{"compound": "Zr5CSb3", "space_group": "#193", "system": "Ti substitutional on Zr (TiZr) (17-fold site), 1 in 20", "method": "GGA-PBEsol", "substitution energy [eV]": 0.70}
{"compound": "MgAu6Ag", "space_group": "#187", "system": "Cd substitutional on Au (CdAu) (site 2 of 2), 1 in 18", "method": "MACE-MPA-0 (machine-learned potential)", "substitution energy [eV]": -0.17}
{"compound": "La2ScPd4Si3", "space_group": "C222", "system": "Ga substituting for Si (5-fold site), 1 in 9", "method": "r²SCAN", "substitution energy [eV]": 0.22}
{"compound": "Zr2WGe2", "space_group": "#127", "system": "Ta substitutional on Zr (TaZr), 1 in 12", "method": "HSE", "remark": "doubtful: it includes the strain energy of another functional's geometry", "substitution energy [eV]": 1.22}
{"compound": "Al2AsSb", "space_group": "#12", "system": "Se substitutional on Sb (SeSb), 1 in 18", "method": "r²SCAN", "remark": "doubtful: it includes the strain energy of another functional's geometry", "substitution energy [eV]": -1.53}
{"compound": "CV2", "space_group": "#164", "system": "Au substitutional on vanadium (Au_V), 1 in 18", "method": "r²SCAN+SOC", "substitution energy [eV]": 2.99}
{"compound": "BSi2P", "space_group": "#122", "system": "As substitutional on P (AsP), 1 in 16", "method": "PET-MAD-S 1.6 (machine-learned potential)", "substitution energy [eV]": 0.54}
{"compound": "Y3Ag3SnSe8", "space_group": "#166", "system": "Pt substitutional on Ag (PtAg), 1 in 6", "method": "r²SCAN+rVV10+SOC", "remark": "doubtful: it includes the strain energy of another functional's geometry", "substitution energy [eV]": 1.29}
{"compound": "TiMoAl4", "space_group": "#119", "system": "Mn substitutional on Mo (MnMo), 1 in 4", "method": "HSE", "substitution energy [eV]": 0.07}
{"compound": "NbMo7", "space_group": "R-3m", "system": "Sc substituting for Nb, 1 in 4", "method": "GGA-PBEsol", "substitution energy [eV]": 0.32}
{"compound": "Ag2ZnGeTe4", "space_group": "#121", "system": "Bi substitutional on Te (BiTe), 1 in 16", "method": "LDA", "remark": "doubtful: it includes the strain energy of another functional's geometry", "substitution energy [eV]": 0.89}
{"compound": "Sc3InN4", "space_group": "#59", "system": "Ti substitutional on Sc (TiSc) (site 2 of 3), 1 in 12", "method": "GGA-PBEsol", "substitution energy [eV]": 0.65}
{"compound": "Co3PtAl4", "space_group": "P4/mmm", "system": "Ge substituting for Al, 1 in 16", "method": "SevenNet-0 (machine-learned potential)", "remark": "doubtful: it relaxed to a cell whose proportions differ from the given one's by over 8%", "substitution energy [eV]": 1.04}
{"compound": "Mg2ScSn", "space_group": "#123", "system": "Sb substitutional on Sn (SbSn), 1 in 8", "method": "SOGGA", "remark": "doubtful: it includes the strain energy of another functional's geometry", "substitution energy [eV]": 0.02}
{"compound": "Nb3Si2", "space_group": "P4/mbm", "system": "Sn substituting for Nb (4-fold site), 1 in 18", "method": "LDA", "substitution energy [eV]": 1.74}
{"compound": "IrCu2O5", "space_group": "C2/c", "system": "N substituting for O (2-fold site), 1 in 30", "method": "GGA-PBEsol", "substitution energy [eV]": 2.68}
{"compound": "ScPtGa", "space_group": "#157", "system": "Hg substitutional on Ga (HgGa), 1 in 9", "method": "SevenNet-0 (machine-learned potential)", "substitution energy [eV]": 1.02}
{"compound": "ScInSe2", "space_group": "R3m", "system": "Sb substituting for Se (site 1 of 2), 1 in 26", "method": "optB88-vdW", "remark": "doubtful: it includes the strain energy of another functional's geometry", "substitution energy [eV]": 2.45}
{"compound": "3R-AgInO2", "system": "P substitutional on In (PIn), 1 in 7", "method": "HSE", "remark": "doubtful: it includes the strain energy of another functional's geometry", "substitution energy [eV]": 1.54}
{"compound": "ZrTi2Pt3Si3", "space_group": "#156", "system": "Al substitutional on Si (AlSi) (site 1 of 3), 1 in 12", "method": "PET-OMat-S (machine-learned potential)", "substitution energy [eV]": 0.08}
{"compound": "Rb2CdSnCl6", "space_group": "#148", "system": "Ca substitutional on Rb (CaRb), 1 in 8", "method": "HSE", "remark": "doubtful", "substitution energy [eV]": 0.10}
{"compound": "CsKSiH6", "space_group": "#216", "system": "Sb substitutional on Si (SbSi), 1 in 8", "method": "MACE-MPA-0 (machine-learned potential)", "substitution energy [eV]": 2.64}
{"compound": "Ni3CuAl6", "space_group": "#156", "system": "Zn substitutional on Cu (ZnCu), 1 in 4", "method": "r²SCAN+SOC", "substitution energy [eV]": 0.66}
{"compound": "YZrGe", "space_group": "I4/mmm", "system": "As substituting for Ge, 1 in 10", "method": "AM05", "remark": "doubtful: it includes the strain energy of another functional's geometry", "substitution energy [eV]": -0.91}